Calculated properties

When SiGe3 [P-4m2] (+2.4% biaxial strain in the (001) plane) is calculated with DFT (LDA), the volume is 22 Å³ per atom. When Zr$_2$TiS$_6$ [C2/m] is calculated with DFT (LDA), the volume is 20 Å³ per atom. When HfWO$_5$ [C2/m] (Cm order with 71% unlike pairs) is calculated with PET-OMat-S (machine-learned potential), the volume is 15 Å³ per atom. We ran DFT-PBEsol on Cd$_6$S$_3$Se$_2$Te [Cm] (-0.8% uniaxial strain along [010]) and found that its volume is 27 Å³ per atom.